{"compound": "an O vacancy with added NH near the interface of amorphous SiO2 on amorphous InGaZnO4 (model 2)", "system": "0.5 Å into the amorphous InGaZnO4 from interface 2", "method": "HISS", "remark": "one site in one model; the passivant doesn't stay bonded at the defect; the same calculation in HSE06 missed its lab check", "ε(+2/0) − E_VBM, a-InGaZnO4 [eV]": 1.63}